Calculated properties

Q: What does r2SCAN meta-GGA give for chalcopyrite MgSnP2 (temperature: 900, carriers: electrons, doping: 19)?
A: The electron mobility μe at 900 K along the second-highest-mobility axis (AMSET) is 38 cm²/(V s), the fraction of electron scattering due to polar phonons in the pure crystal at 900 K is 90 %, the polar optical phonon scattering rate of electrons in the pure crystal at 900 K is 90.1 per ps, the electron mobility at n = 10¹⁹ cm⁻³ and 900 K (AMSET) is 29 cm²/(V s), the electron conductivity σn at 900 K (10¹⁹ electrons/cm³, AMSET) is 47 S/cm and the n-type PF_max at 900 K (AMSET, best axis) is 43.8 μW/(cm K²).

Q: What does r2SCAN meta-GGA give for cubic SrLa2O4 in Fd-3m (temperature: 900, carriers: electrons, doping: 19)?
A: The electron mobility μe at 900 K along the second-highest-mobility axis (AMSET) is 3 cm²/(V s), the fraction of electron scattering due to polar phonons in the pure crystal at 900 K is 100 %, the polar optical phonon scattering rate of electrons in the pure crystal at 900 K is 722.3 per ps, the electron mobility at n = 10¹⁹ cm⁻³ and 900 K (AMSET) is 3 cm²/(V s), the electron conductivity σn at 900 K (10¹⁹ electrons/cm³, AMSET) is 5 S/cm and the n-type PF_max at 900 K (AMSET, best axis) is 4.1 μW/(cm K²).

Task: estimate the r2SCAN meta-GGA result for orthorhombic distrontium silicide (temperature: 900, carriers: electrons, doping: 19).
Answer: electron mobility μe at 900 K along the second-highest-mobility axis (AMSET) 14 cm²/(V s), fraction of electron scattering due to polar phonons in the pure crystal at 900 K 96 %, polar optical phonon scattering rate of electrons in the pure crystal at 900 K 167.9 per ps, electron mobility at n = 10¹⁹ cm⁻³ and 900 K (AMSET) 23 cm²/(V s), electron conductivity σn at 900 K (10¹⁹ electrons/cm³, AMSET) 37 S/cm and n-type PF_max at 900 K (AMSET, best axis) 11.6 μW/(cm K²)

Task: estimate the r2SCAN meta-GGA result for orthorhombic BaMg2O3 in Immm (temperature: 900, carriers: electrons, doping: 19).
Answer: electron mobility μe at 900 K along the second-highest-mobility axis (AMSET) 3 cm²/(V s), fraction of electron scattering due to polar phonons in the pure crystal at 900 K 100 %, polar optical phonon scattering rate of electrons in the pure crystal at 900 K 791.6 per ps, electron mobility at n = 10¹⁹ cm⁻³ and 900 K (AMSET) 3 cm²/(V s), electron conductivity σn at 900 K (10¹⁹ electrons/cm³, AMSET) 5 S/cm and n-type PF_max at 900 K (AMSET, best axis) 5.2 μW/(cm K²)

Task: estimate the r2SCAN meta-GGA result for PbSnO3 in R-3 (temperature: 900, carriers: electrons, doping: 19).
Answer: electron mobility μe at 900 K along the second-highest-mobility axis (AMSET) 2 cm²/(V s), fraction of electron scattering due to polar phonons in the pure crystal at 900 K 94 %, polar optical phonon scattering rate of electrons in the pure crystal at 900 K 655.0 per ps, electron mobility at n = 10¹⁹ cm⁻³ and 900 K (AMSET) 2 cm²/(V s), electron conductivity σn at 900 K (10¹⁹ electrons/cm³, AMSET) 2 S/cm and n-type PF_max at 900 K (AMSET, best axis) 6.8 μW/(cm K²)

Task: estimate the r2SCAN meta-GGA result for rhombohedral ZnAlAsS in R3m (temperature: 900, carriers: electrons, doping: 19).
Answer: electron mobility μe at 900 K along the second-highest-mobility axis (AMSET) 60 cm²/(V s), fraction of electron scattering due to polar phonons in the pure crystal at 900 K 97 %, polar optical phonon scattering rate of electrons in the pure crystal at 900 K 116.5 per ps, electron mobility at n = 10¹⁹ cm⁻³ and 900 K (AMSET) 50 cm²/(V s), electron conductivity σn at 900 K (10¹⁹ electrons/cm³, AMSET) 80 S/cm and n-type PF_max at 900 K (AMSET, best axis) 7.8 μW/(cm K²)